Task: estimate the r2SCAN result for YSc2Te3 (P-3m1).
Answer: density ρ 5.795 g/cc, average nearest-neighbor distance ⟨dNN⟩ 2.973 Å, lattice parameter along the a axis 4.227 Å, c 10.40 Å and average distance from the Te site to its 6 nearest neighbors 2.994 Å

Q: What does r²SCAN+rVV10 give for NbPt4S6Se4 (P3m1)?
A: The density ρ is 7.569 g/cc, the average nearest-neighbor distance ⟨dNN⟩ is 2.452 Å, the lattice parameter along the a axis is 3.580 Å, the c is 27.30 Å and the average distance from the Nb site to its 6 nearest neighbors is 2.569 Å.